Simulation summary

crystal; space group; system; functional; remark; result
ZrCr2AlC2; P63/mmc; -; PET-OMat-S (machine-learned potential); -; energy of formation -0.33 eV per atom
tetragonal Fe2IrAl3; No. 123; -; DFT-r2SCAN; -; volume 12.2 Å³ per atom
orthorhombic K4Li2AlGaP4; No. 23; under an applied pressure of 6 GPa; PBE0; -; calculated smallest direct gap 3.552 eV
Fr3CuAg2Sb2; C2/m; -; PET-MAD-S 1.6 (machine-learned potential); -; volume 38.0 Å³ per atom
tetragonal RhPt3Pd2; No. 123; -; MACE-MPA-0 (machine-learned potential); -; "shear modulus (Hill average) 71.81 GPa; Young's modulus (Hill average) 194.1 GPa; elastic constant C11 349.4 GPa; elastic constant C12 126.5 GPa; elastic constant C13 183.7 GPa; elastic constant C33 273.4 GPa"
Y2Co5P2; P4/mmm; -; DFT-HSE06; doubtful: it relaxed to a cell whose proportions differ from the given one's by over 8%; volume 15.3 Å³ per atom
monoclinic La3AsS3; No. 11; -; DFT-HSE06; -; calculated band gap 0.80 eV
monoclinic MoSbBi; No. 12; -; TM; doubtful: it includes the strain energy of another functional's geometry; energy of formation 0.01 eV per atom
orthorhombic Fe3Pt2PdNi6; No. 25; -; DFT-r2SCAN; -; net moment 1.27 μB per atom
delafossite YCuO2; No. 166; biaxially strained by +3% in the (0001) plane, cell otherwise fixed; DFT-r2SCAN; -; "energy relative to the unstrained cell 20.25 meV/atom; mean in-plane stress, positive in tension 6.901 GPa"
monoclinic Ge5Si3C6; No. 8; (001)-plane biaxial strain: +1%; DFT-PBEsol; -; "density of states within about 0.4 eV of the Fermi level 0.102 states/eV per atom; energy relative to the unstrained cell 1.838 meV/atom; mean in-plane stress, positive in tension 2.786 GPa"
orthorhombic Mn2HfWO8; No. 65; -; DFT-r2SCAN; doubtful; mean electron mass 1.51 electron masses